a-InGaZnO$_{4}$ obtained at a quenching rate of 3 K ps⁻¹, O atom (bonded to 3 In; 3.92 Å from the defect) at an O vacancy holding one H (charge -1; as H on metal; the missing O was bonded to 2 In and 1 Ga; nearest metals Ga at 1.7 Å, In at 1.8 Å, In at 2.2 Å, Ga at 3.3 Å and Zn at 3.5 Å) / HSE06 on r²SCAN geometries (remark: such values missed their lab check; a learned potential made the glass; it may ionize in a larger cell; metals trap two of the electrons, and in HSE06 such forms are almost never as stable as charge +1) / nuclear quadrupole coupling constant C_Q of ¹⁷O: 4.28 MHz
amorphous SiO$_{2}$ surface bearing 4.1 OH groups per nm², reaction O-H* + HfCl4 → O-HfCl3* + HCl at a full inhibitor layer of dichlorodimethylsilane (bound by SiMe2Cl2 + H* → SiC2H6Cl* + HCl; 2.8 per nm²), less one molecule per cell,, A = 1.45 nm², P = 10 Pa / transition-state theory on ωB97M-V//r²SCAN+rVV10 (remark: not checked against measurements; one patch of a glass that a learned potential made; the slab has a lower form; with estimated vibrations) / Arrhenius E$_{a}$ of the reaction from the adsorbed state at 250 °C: 0.78 eV / log10[k(250 °C)/s⁻¹] for the adsorbed precursor state reacting: 5.6 / log10 of the reverse rate constant in s⁻¹ at 250 °C: 10.9 / log10 of the reaction probability per surface collision at 250 °C: -2.4
the reaction Si(CH3)3(OC(CF3)(CHC(CF3)(O)))* → Si(CH3)2(OC(CF3)(CHC(CF3)(O)))* + CH3* on Ru(0001) / r²SCAN+rVV10//rev-vdW-DF2 (remark: not checked against measurements) / surface reaction energy ΔE, each adsorbate in its own cell: -0.66 eV
baddeleyite-type HfO$_{2}$, phosphorus on the oxygen site ($\mathrm{P_{O}}$), 3-fold Hf-coordinated O site, mean distance 2.08 Å, total magnetic moment 0 μB for q = +7 and 1 μB for q = +6 / DD-r²SCAN (remark: it has rearranged away from the named sites; one charge is never the lowest (negative U); an unsure charge correction; the host also self-traps holes; such barriers missed their lab check, and real ones can be far lower) / classical activation energy for hole capture at charge +6, from the CC diagram: 0.10 eV / Marcus barrier for valence-band hole capture by the +6 charge state: 0.20 eV